When Ba2Ir [P-3m1] is calculated with r2SCAN+rVV10, the V/N is 42.3 A^3/atom.